1. Ca6MgGa (C2/m), Al substituting for Ga, 1 in 4: PET-OMat-S (machine-learned potential) substitution energy 0.49 eV
2. gamma-Ba4Ta2O9 (P6_3/m), calcium dopant on a barium site (Ca(Ba)) (site 3 of 3), on 1 of 8 sublattice sites: HSE06 hybrid DFT substitution energy -0.17 eV
3. Y3RhGe3 (P-1), As substituting for Ge (next to 1 Ge, 3 Rh and 5 Y), 1 in 12: PET-OMat-S (machine-learned potential) substitution energy -0.28 eV
4. yttrium hexaboride (Pm-3m), niobium dopant on an yttrium site (Nb(Y)), on 1 of 8 sublattice sites: HSE06 hybrid DFT substitution energy 4.14 eV
5. Rb2MgMnF6 (Fm-3m), indium dopant on a magnesium site (In(Mg)), on 1 of 4 sublattice sites: r2SCAN meta-GGA (remark: doubtful) substitution energy 5.57 eV
6. LaFBrI (R3m), chlorine dopant on an iodine site (Cl(I)), on 1 of 7 sublattice sites: r²SCAN+D3(BJ) substitution energy -0.92 eV
7. Ti2Mo2S7Te (P3m1), zirconium dopant on a titanium site (Zr(Ti)) (3-fold site), on 1 of 8 sublattice sites: HSE06+D3(BJ) (remark: doubtful: it includes the strain energy of another functional's geometry) substitution energy -0.12 eV
8. C54-titanium disilicide, chromium dopant on a silicon site (Cr(Si)), on 1 of 24 sublattice sites: HSE06 hybrid DFT substitution energy 2.74 eV
9. Hg4S2SeTe (Pmm2), I substituting for Se, 1 in 4: SevenNet-0 (machine-learned potential) substitution energy -0.29 eV
10. GeSi4 (I41/a), As substituting for Ge, 1 in 8: DFT (PBEsol) substitution energy 0.42 eV
11. half-Heusler TiPtGe, beryllium dopant on a platinum site (Be(Pt)), on 1 of 8 sublattice sites: r²SCAN+D3(BJ)-ATM substitution energy 3.89 eV
12. NbC (P63/mmc), Ta substituting for Nb (site 1 of 2), 1 in 24: DFT (PBEsol) substitution energy -0.02 eV